r²SCANh run on BeAu2SiSe4 [I-42m] finished: volume per atom = 22.0 Å^3/atom
r2SCAN run on WAl2Cu [P4/mmm] finished: volume per atom = 14.1 Å^3/atom
HSE06+BSE run on K2HSCl [P21/m], on the lattice of K2HSBr finished: binding energy of the lowest Q = 0 exciton = 1.183 eV, energy of the first bright exciton = 3.303 eV, 589 nm refractive index with excitonic contributions included = 1.801
r2SCAN run on Ta4NbW5 [P4/mmm] finished: cell parameter a = 3.226 Å, c-axis length = 16.13 Å, density = 17.18 g/cm³, mean distance to the closest neighbouring atom = 2.793 Å
HSE06 run on V2AlC MAX phase [P63/mmc], biaxially strained by -1% in the (10-10) plane finished: calculated band gap Eg = 0.00 eV [expt.: unstrained V2AlC (MAX phase, P63/mmc): band gap 0 eV (a metal, no gap)]
HSE06 run on Sb1 Te5 [P2/m] finished: volume per atom = 32.6 Å^3/atom
HSE06 run on Ta2VCo2Mo [C2/m] finished: volume per atom = 14.0 Å^3/atom
MS-B86bl run on Ga2 S1 Se2 Te1 Zn1 [P1] finished: orientationally averaged effective hole mass (harmonic average) = 0.335 m_0, ΔE_mix vs. P1 ZnGa2SSe3 and P1 ZnGa2STe3 = 7.205 meV/atom
r2SCAN run on Na2 S4 Sn1 Zr1 [P2/m], constrained to the Na2SnZrSe4 lattice finished: calculated lowest direct bandgap = 0.577 eV
G0W0+BSE run on SbNO [Cc] finished: binding energy of the lowest Q = 0 exciton = 0.730 eV, energy of the first bright exciton = 2.672 eV, 589 nm refractive index with excitonic contributions included = 2.233
HSE12s run on calcite LuBO3 [R-3c] finished: calculated band gap Eg = 7.38 eV
OFR2 run on ZnZrO3 [Pnma] finished: volume per atom = 11.4 Å^3/atom
LDA run on B35 FeGe finished: DOS within ~0.2 eV of EF = 0.914 states/eV per atom, near-EF spin polarization = -65.23 %, maximum local spin moment = 1.197 Bohr magnetons [expt.: ordered moment 1.67 μB (hexagonal, for Fe, 4.2 K)]
GAM run on Al1 Au1 Nb1 [P-6m2] finished: volume per atom = 17.0 Å^3/atom
LDA run on O5 Ta2 [Pmmn], +2% axial strain along [001] at fixed cross-section finished: calculated band gap Eg = 2.47 eV [expt.: unstrained O5 Ta2 (phase not stated): band gap 4.2 eV (300 K)]
PBEsol run on Pb4 S1 Se2 Te1 [Pm] finished: orientationally averaged effective hole mass (harmonic average) = 0.306 m_0